monoclinic CuCo₃ (C2/m)
functional: BLYP
volume: 11.6 Å³/atom